Calculated properties

[PBE0-D3(BJ)//ωB97X-D3(BJ)] the gas-phase dissociation SiCl2(NEt2) → SiCl2 + NEt2 (remark: not checked against measurements): ΔE_diss(0 K) = 2.30 eV
[rev-vdW-DF2//r2SCAN+rVV10] AlBr3-adsorbed α-cristobalite SiO2 (101) surface, 4.9 single silanol groups/nm², non-dissociative adsorption, θ = 0.61 nm⁻² (remark: the same calculation in r2SCAN+rVV10 missed its lab check; counts from the monomer, though the vapour can be largely dimers): E_ads (negative for stable adsorption) = -1.48 eV